| formula | space group | case | theory | remark | result |
|---|---|---|---|---|---|
| ordered Hf₀.₅Zr₀.₅O₂ | #7 | Al-Ta pair (Al_Zr–Ta_Hf), polar orthorhombic phase, Hf and Zr in alternate (001) planes, charge +1, spin 1/2, about C1 symmetry, nucleus: Zr with 7 O at 2.04 to 2.30 Å, 3.67 Å from the atom with the most spin | PBEsol on HSE06 geometries | hardly checked against measurements for such a metal; a lower, rearranged state exists; the isotropic part lacks core polarization | b(⁹¹Zr) (axial hf coupling, A∥ = a + 2b) 0.18 MHz |
| isolated Zn adatom on Hf(0001) at an A step (square microfacet) | - | - | r2SCAN+rVV10 | the slab's magnetism may be an artefact | total-energy difference, adatom at the base of the step minus adatom on the terrace -0.492 eV |
| InF₃ (bulk) | R-3c | etch reaction InF3(s) + PEt3(g) → InF3(PEt3)(g) | RPBE//r2SCAN+rVV10 | only r2SCAN+rVV10 has a lab check's verdict | ΔE_overall per atom removed 0.55 eV |
| hexagonal GaN | - | As-Fe pair (As_N–Fe_Ga), charge -1, spin 2, about C1 symmetry, nucleus: Ga with 4 N at 1.94 to 1.95 Å, 4.64 Å from the atom with the most spin | PBEsol on HSE06 geometries | - | e²qQ/h for ⁶⁹Ga 1.24 MHz; N↑ − N↓ in the atom's Voronoi cell 0.012 electrons |
| gaseous GaCl2(Me-amd) | - | name: dichloro(N,N'-dimethylacetamidinato)gallium | G0W0@ωB97X-D3(BJ)//ωB97X-D3(BJ) | not checked against measurements | binding energy of occupied level 2, counted from the highest, with levels of like energy grouped 10.9 eV; binding energy of occupied level 3, counted from the highest, with levels of like energy grouped 11.0 eV; binding energy of occupied level 4, counted from the highest, with levels of like energy grouped 11.1 eV; binding energy of occupied level 5, counted from the highest, with levels of like energy grouped 11.9 eV; binding energy of occupied level 6, counted from the highest, with levels of like energy grouped 12.3 eV; binding energy of occupied level 7, counted from the highest, with levels of like energy grouped 12.9 eV |
| t-Hf₀.₅Zr₀.₅O₂:K (P42/nmc) with 6.25% K on the cation sublattice and 4.69% charge-compensating V_O on the O sublattice | - | fully relaxed Hf₁₅Zr₁₅K₂O₆₁ supercell, one special quasi-random structure | HSE06 on r2SCAN+rVV10 geometries | not checked against measurements; the tetragonal cell is distorted, and is tetragonal only on average | theoretical band-gap energy (counting any defect levels) 5.69 eV |
| amorphous-phase In₂O₃ | - | O atom (neighbours In at 2.08 Å (which has 5 O), In at 2.16 Å (6 O), In at 2.20 Å (4 O), In at 2.24 Å (5 O); 2.52 Å from the defect) at interstitial H (charge -1; as H on metal; nearest metals In at 1.9 Å, In at 2.0 Å, In at 2.9 Å, In at 3.3 Å and In at 3.4 Å) | r2SCAN ΔSCF | not checked against measurements; a learned potential made the glass; the structure isn't a minimum in HSE06; usually not the lowest form at this charge; without the cell's charged background, about 0.2 eV higher per unit of positive charge | E_B(O 1s) − ⟨E_B(O 1s, defect-free film)⟩ 0.15 eV |
| amorphous In-Zn oxide (In:Zn = 1:2) | - | In atom (neighbours O at 2.08, 2.09, 2.10, 2.14 and 2.28 Å; nearest metal Zn at 3.05 Å), defect-free, quenched sample 6 | HSE06 ΔSCF on r2SCAN geometries | not checked against measurements; a learned potential made the glass | E_B(In 3d) − ⟨E_B(In 3d, defect-free film)⟩ 0.09 eV |